Hf6Al3CN2 [#12] / optB88-vdW (remark: doubtful: it includes the strain energy of another functional's geometry) / mixing energy relative to Hf2AlN and Hf2AlC in the R-3m structure: -22.64 meV per atom